harmonic transition-state theory on RPBE//rev-vdW-DF2 gives H abstraction from adsorbed cyclo[C(CHCH₂)CHCHCHCH] giving adsorbed cyclo[C(CCH₂)CHCHCHCH] and adsorbed H on Ni-terminated δ-Ni₂Si(100) (b < a < c setting) a log10(k1/s⁻¹), forward step, T = 200 °C of 0.6, a log10(k1/s⁻¹), forward step, T = 300 °C of 2.7, a log10(k1/s⁻¹), forward step, T = 400 °C of 4.3 and a lg(k_rev/s⁻¹) at 300 °C, site-normalised, unit coverages of 10.3.
rev-vdW-DF2 predicts that AlH₃(N(CH₃)₃) on the (111) surface of copper (remark: this method missed its lab check) has an adsorption energy (negative values indicate binding) of -1.56 eV and an energy of formation from Al(s), CH₄(g), NH₃(g) and H₂(g) of 1.05 eV.
RPBE on rescaled r²SCAN geometries predicts that NiSi2 (Fm-3m) (remark: not checked against measurements) has a ballistic conductance per cross-sectional area of the bulk crystal for [011] transport at room temperature of 0.595 ×10¹⁵ S/m².
RPBE-D3//r²SCAN+rVV10 predicts that Ta(NtBu)(NEt2)3 adsorbed on β-Si3N4(0001) with 6.0 OH and 6.0 NH per nm² (molecularly adsorbed at 0.67 per nm²) (remark: not checked against measurements; the surface is metastable, as it has a lower form; at best metastable, as a reacted form is lower in r2SCAN+rVV10) has an E_ads (negative for stable adsorption) of -1.11 eV.
harmonic transition-state theory on optB88-vdW//rev-vdW-DF2 gives SiH₃N(CH₃)₂* dissociation to SiH₂N(CH₃)₂* and H* on the Ni/Si-terminated NiSi(111) surface with 2.6 preadsorbed Si atoms per nm² (in-plane cell area 1.16 nm²) (remark: the same calculation in rev-vdW-DF2 missed its lab check on clean surfaces' barriers; the saddle is mainly another motion than the bond's breaking; may be too fast, as any rise to the separated fragments isn't counted) a log10(k1/s⁻¹), forward step, T = 200 °C of 7.5, a log10(k1/s⁻¹), forward step, T = 300 °C of 8.4, a log10(k1/s⁻¹), forward step, T = 400 °C of 9.0 and a log10 of the reaction probability per incident gas molecule at 300 °C of -2.0.
DFT (r2SCAN) predicts that [0001](10-10) slip in hexagonal silicon (P6₃/mmc, hexagonal) (cut between adjacent atomic planes with a spacing of 2.21 Å) (remark: not checked against measurements) has an unstable SFE with out-of-plane relaxation only of 1454 mJ/m², a normalized displacement at the GSFE curve maximum, with atoms relaxed only normal to the fault plane of 0.23 and a maximum restoring stress, relaxation along the plane normal only of 16.37 GPa.
ωB97M-V//r²SCAN+rVV10 gives trimethylgallium adsorbed on a full inhibitor layer of aniline (bound by aniline + OH* → C6H6N* + H2O; 4.5 per nm²), less one molecule per cell, on a-Al₂O₃ with an OH site density of 7.2 sites/nm² (A = 1.11 nm² per cell) (remark: not checked against measurements; one patch of a glass that a learned potential made; the slab has a lower form) a molecular adsorption energy (negative if bound) of -1.02 eV.
PBEsol ΔSCF on r²SCAN+rVV10 geometries predicts that an N atom (bonded to 3 C and Al) of intact adsorbed AlH3(NMe3) on pristine NiAl(110) (surface coverage 1.08 nm⁻²) (remark: its lab check passed, but had no case like this; the hole is probably overscreened in this small cell) has a N 1s core-level binding energy (CLBE, Fermi-level reference, aligned to one measured peak) of 401.56 eV.
DFT (r2SCAN) gives a Ga atom (bonded to 4 O; 3.98 Å from the defect) at an O vacancy (charge 0; the missing O was bonded to 1 Ga and 2 Zn; nearest metals Ga at 1.5 Å, Zn at 1.6 Å, Zn at 2.0 Å, Ga at 3.1 Å and Zn at 3.6 Å) in amorphous GaZnO_x (Ga/Zn = 1/2) (remark: not checked against measurements; a learned potential made the glass; with the core hole its sign may differ) a Ga 1s binding energy shift without final-state effects, relative to the Ga average in the defect-free film of -0.05 eV and an initial-state Ga 1s core-level binding energy shift relative to the same atom in the defect-free structure of 0.11 eV.
ωB97M-V//PBE0-D3(BJ) gives the gas-phase reaction SiMe3(NEt2) + H2O → SiMe3(OH) + HNEt2 (remark: not checked against measurements; the barrier from the reactants' complex may be much higher) a one-step barrier height in enthalpy at 298 K with respect to the free reactants of 82.9 kJ/mol, an apparent Gibbs free energy barrier of the single step at 298 K and 1 bar, relative to infinitely separated reactants of 133 kJ/mol, an apparent Gibbs free energy barrier of the single step at 500 K and 1 bar, relative to infinitely separated reactants of 166 kJ/mol and an apparent Gibbs free energy barrier of the single step at 700 K and 1 bar, relative to infinitely separated reactants of 199 kJ/mol.
r²SCAN+rVV10 predicts that a Pca2_1 Hf₀.₅Zr₀.₅O₂ (100) slab in vacuum (6 cation layers) (polar axis along c, alternating Hf and Zr planes, 2 H₂O adsorbed per 26 Å² surface cell on each side) (remark: not checked against measurements) has an average nearest-neighbour bond length in cation plane 1 starting from the polarisation's positive face of 2.135 Å, an average nearest-neighbour bond length in cation plane 2 starting from the polarisation's positive face of 2.137 Å, an average nearest-neighbour bond length in cation plane 3 starting from the polarisation's positive face of 2.139 Å, an average nearest-neighbour bond length in cation plane 4 starting from the polarisation's positive face of 2.140 Å, an average nearest-neighbour bond length in cation plane 5 starting from the polarisation's positive face of 2.141 Å and an average nearest-neighbour bond length in cation plane 6 starting from the polarisation's positive face of 2.143 Å.
scalar-relativistic Hartree-Fock gives an isolated neutral As–Tl atom pair (lowest electronic state found, unrestricted calculation) (remark: unlike r2SCAN's) a net number of unpaired electrons at 0.4 Å of 2, a net number of unpaired electrons at 0.8 Å of 2 and a net number of unpaired electrons at 2 Å of 2.
DFT-PBEsol gives the band of the rock of CH3 bonded to N (mixed with the rock of CH3 bonded to C; the highest in wavenumber of 3 such; 3 modes per cell) at the reacting site after the step N-H* + Hf(NEtMe)4 → N-Hf(NEtMe)3* + HNEtMe on (10-10) face of AlN whose topmost Al atoms each carry one NH₂ and whose topmost N atoms each carry one H (in-plane cell area of 0.9 nm²) (remark: not checked against measurements; the product may have lower forms; rough, from few k-points) an integrated IR absorption intensity per cell, summed over both in-plane polarisations of 240 km/mol.
RPBE gives Cu substituting for Co at the Σ5 (310)[001] symmetric tilt grain boundary in fluorite CoSi2 (1.12 solute atoms per nm²) (remark: not checked against measurements; a lower structure may exist) a segregation energy relative to the equivalent site in bulk CoSi₂ (negative if bound), most stable site of -0.74 eV.
PBEsol on r²SCAN+rVV10 geometries gives TiO₂ (anatase) with mixed substitutional and interstitial Ga doping (3 in place of Ti and 1 interstitial per 12 f.u.) (stress-free P1 structure, lowest-energy arrangement identified, parent anatase axes, a ≤ b) (remark: not checked against measurements) a mean Born dynamical charge of titanium in the a direction of 5.84 e, a mean Born effective charge Z*bb of Ti of 5.74 e, an average dynamical effective charge of titanium in the c direction of 5.31 e, a mean Born dynamical charge of gallium in the a direction of 3.70 e, a mean Born effective charge Z*bb of Ga of 3.78 e and an average dynamical effective charge of gallium in the c direction of 3.43 e.
rev-vdW-DF2 gives PH* dissociation to H* and P* on the Co/Si-terminated CoSi(100) surface (remark: this method missed its lab check) a forward barrier Ea,fwd, referenced to the adsorbed reactant of 0.01 eV.